Calculated properties

formula & symmetry & theory & result \\
\hline
Hf$_{2}$Ni$_{2}$Cu & P4/mbm & r²SCAN & avg. Bader charge (Hf) 1.57 e; avg. Bader charge (Ni) -1.28 e; avg. Bader charge (Cu) -0.59 e \\
BaAgPuSe$_{3}$ & Cmcm & r2SCAN+rVV10 & avg. Bader charge (Ag) 0.13 e; avg. Bader charge (Ba) 1.47 e; avg. Bader charge (Pu) 1.71 e; avg. Bader charge (Se) -1.10 e \\
CuZnNiF$_{6}$ & P4$_{2}$nm & r2SCAN+U & avg. Bader charge (Cu) 1.47 e; avg. Bader charge (Zn) 1.54 e; avg. Bader charge (Ni) 1.51 e; avg. Bader charge (F) -0.75 e \\
Cu$_{6}$RhF$_{12}$ & R$\bar{3}$ & r2SCAN+U & avg. Bader charge (Cu) 1.15 e; avg. Bader charge (Rh) 1.65 e; avg. Bader charge (F) -0.71 e \\
AgVOF$_{4}$ & P2$_{1}$/c & r²SCAN & avg. Bader charge (Ag) 0.89 e; avg. Bader charge (V) 2.45 e; avg. Bader charge (O) -0.77 e; avg. Bader charge (F) -0.64 e \\
TiAu$_{4}$ & Immm & r²SCAN & avg. Bader charge (Ti) 1.54 e; avg. Bader charge (Au) -0.38 e \\
Hf$_{4}$Zr$_{3}$ & P6$_{3}$/m & r²SCAN & avg. Bader charge (Hf) -0.21 e; avg. Bader charge (Zr) 0.29 e \\
Ag$_{4}$TiS$_{5}$ & I4 & r²SCAN & avg. Bader charge (Ag) 0.54 e; avg. Bader charge (Ti) 1.83 e; avg. Bader charge (S) -0.80 e \\
LiTl2USe4 & #10 & r2SCAN+rVV10 & avg. Bader charge (Li) 0.90 e; avg. Bader charge (Tl) 0.55 e; avg. Bader charge (U) 1.97 e; avg. Bader charge (Se) -1.00 e \\
ScInMo$_{2}$O$_{8}$ & P$\bar{3}$m1 & r2SCAN+U & avg. Bader charge (Sc) 2.20 e; avg. Bader charge (In) 0.94 e; avg. Bader charge (Mo) 2.78 e; avg. Bader charge (O) -1.09 e \\
La$_{2}$Rh$_{2}$Ga & Cmce & r²SCAN & avg. Bader charge (La) 1.31 e; avg. Bader charge (Rh) -1.21 e; avg. Bader charge (Ga) -0.20 e \\
Ba2AuTe2F2 & #115 & r2SCAN+rVV10 & avg. Bader charge (Ba) 1.57 e; avg. Bader charge (Au) -0.40 e; avg. Bader charge (Te) -0.50 e; avg. Bader charge (F) -0.87 e \\
NaTl-type LiIn & - & r²SCAN & avg. Bader charge (Li) 0.87 e; avg. Bader charge (In) -0.87 e \\
La2Rh4PdGe3 & P-4m2 & r²SCAN & avg. Bader charge (La) 1.61 e; avg. Bader charge (Rh) -0.72 e; avg. Bader charge (Pd) -0.42 e; avg. Bader charge (Ge) 0.02 e \\
RbCu2MoBr8 & P-1 & r2SCAN+U+rVV10 & avg. Bader charge (Rb) 0.88 e; avg. Bader charge (Cu) 0.83 e; avg. Bader charge (Mo) 1.53 e; avg. Bader charge (Br) -0.51 e \\
Cd3TeS2 & Fdd2 & r2SCAN+rVV10 & avg. Bader charge (Cd) 0.83 e; avg. Bader charge (Te) -0.63 e; avg. Bader charge (S) -0.93 e \\
Cs3Sn2I2Cl5 & I4/mmm & r2SCAN+rVV10 & avg. Bader charge (Cs) 0.86 e; avg. Bader charge (Sn) 1.27 e; avg. Bader charge (I) -0.70 e; avg. Bader charge (Cl) -0.74 e \\
Ba2Hf7O16 & R-3 & r²SCAN & avg. Bader charge (Ba) 1.56 e; avg. Bader charge (Hf) 2.72 e; avg. Bader charge (O) -1.39 e \\
C$_{17}$H$_{17}$N$_{3}$O$_{2}$S & P2$_{1}$ & r2SCAN+rVV10 & avg. Bader charge (C) -0.03 e; avg. Bader charge (H) 0.07 e; avg. Bader charge (O) -1.38 e; avg. Bader charge (N) -0.16 e; avg. Bader charge (S) 2.65 e \\
CsCoMnCl$_{6}$ & C2 & r2SCAN+U+rVV10 & avg. Bader charge (Cs) 0.90 e; avg. Bader charge (Co) 1.28 e; avg. Bader charge (Mn) 1.62 e; avg. Bader charge (Cl) -0.63 e \\
CaNi$_{5}$P$_{2}$ & Immm & r²SCAN & avg. Bader charge (Ca) 1.38 e; avg. Bader charge (Ni) -0.03 e; avg. Bader charge (P) -0.61 e \\
SrPt3Cu2 & P6/mmm & r²SCAN & avg. Bader charge (Sr) 1.47 e; avg. Bader charge (Pt) -0.62 e; avg. Bader charge (Cu) 0.20 e \\
CaY2ScBi4 & P2/m & r2SCAN+rVV10 & avg. Bader charge (Ca) 1.37 e; avg. Bader charge (Y) 1.69 e; avg. Bader charge (Sc) 1.57 e; avg. Bader charge (Bi) -1.58 e \\
Pd(IO3)2 & Pbca & r2SCAN+rVV10 & avg. Bader charge (Pd) 1.05 e; avg. Bader charge (I) 2.70 e; avg. Bader charge (O) -1.08 e \\
Mg$_{2}$VBr$_{6}$ & C2/m & r2SCAN+U+rVV10 & avg. Bader charge (Mg) 1.71 e; avg. Bader charge (V) 1.35 e; avg. Bader charge (Br) -0.79 e \\
Ti$_{2}$BiS & R3m & r²SCAN & avg. Bader charge (Ti) 1.34 e; avg. Bader charge (Bi) -0.94 e; avg. Bader charge (S) -1.74 e \\
Sc$_{2}$PdO & C2/m & r²SCAN & avg. Bader charge (Sc) 1.69 e; avg. Bader charge (Pd) -1.91 e; avg. Bader charge (O) -1.46 e \\
Fe11Co5 & P4/mmm & r²SCAN & avg. Bader charge (Fe) 0.12 e; avg. Bader charge (Co) -0.26 e \\
ScTl & P4/mmm & r²SCAN & avg. Bader charge (Sc) 1.31 e; avg. Bader charge (Tl) -1.31 e \\
ZnIn9Bi2 & P4/mmm & r²SCAN & avg. Bader charge (Zn) -0.09 e; avg. Bader charge (In) 0.07 e; avg. Bader charge (Bi) -0.28 e \\
brownmillerite Sr$_{2}$Mn$_{2}$O$_{5}$ & Ima2 & r2SCAN+U & avg. Bader charge (Sr) 1.60 e; avg. Bader charge (Mn) 1.74 e; avg. Bader charge (O) -1.34 e \\
BaPdGe$_{3}$ & Cmcm & r²SCAN & avg. Bader charge (Ba) 1.27 e; avg. Bader charge (Pd) -0.70 e; avg. Bader charge (Ge) -0.19 e \\